First-principles data

Y-Lu-Hg compound YLu$_2$Hg$_3$ [P4/mmm] by r2SCAN → energy of formation -0.56 eV per atom
Al-Ag compound AlAg$_3$ [Pm$\bar{3}$m] by RPA@PBEsol (remark: doubtful: it includes the strain energy of another functional's geometry) → energy of formation -0.05 eV per atom
hafnium zirconium cobalt antimonide Hf$_3$Zr$_3$CoSb$_2$ [P$\bar{6}$2m] by HSE06 → energy of formation -0.59 eV per atom
HfTaSe4 [P-3m1] by rev-vdW-DF2 → energy of formation -1.04 eV per atom
Fe-Ga compound Fe$_5$Ga [C2/m], in the ferromagnetic phase by PBEsol → energy of formation -0.09 eV per atom
ordered YTa$_{0.75}$Nb$_{0.25}$O$_4$ [C2] by PBEsol → energy of formation -3.36 eV per atom
ordered Ge$_{2.5}$Si$_{0.5}$C$_2$ [Imm2] by r2SCAN → energy of formation 0.90 eV per atom
ordered Hf$_{0.5}$Zr$_{0.5}$Pd$_6$In [I4/mmm] by HSE06 → energy of formation -0.87 eV per atom
In4AlAsSb4 [R3m] by PET-OMAD-S (machine-learned potential) → energy of formation -0.10 eV per atom
Cr-Fe-Al compound CrFe$_2$Al [F$\bar{4}$3m] by RPA@PBEsol (remark: doubtful: it includes the strain energy of another functional's geometry) → energy of formation -0.10 eV per atom
PbLi$_2$GeS$_3$Se [Cmc2$_1$], Cm ordered phase, 39% dissimilar pairs by HSE06 → energy of formation -0.87 eV per atom
calcium iron nitride Ca$_2$FeN$_2$ [C2/m] by MS0 (remark: not the ground state; doubtful: it includes the strain energy of another functional's geometry) → energy of formation -0.72 eV per atom
magnesium cadmium bromide Mg$_2$CdBr$_6$ [C2/m] by PBEsol+D3(BJ) (remark: doubtful: it includes the strain energy of another functional's geometry) → energy of formation -1.55 eV per atom
tristrontium aluminate (Sr$_3$Al$_2$O$_6$) [R$\bar{3}$c] by MACE-MPA-0 (machine-learned potential) → energy of formation -2.89 eV per atom [observed: Sr3Al2O6 (Pa-3): formation enthalpy -844.79 kcal/mol, or -3.3303 eV/atom (298 K)]
Ta2BSe2 [R-3m] by LAK (remark: doubtful: it includes the strain energy of another functional's geometry) → energy of formation -0.83 eV per atom
ordered GaSb$_{0.5}$As$_{0.5}$ [Ima2] by LDA (remark: doubtful: it includes the strain energy of another functional's geometry) → energy of formation -0.11 eV per atom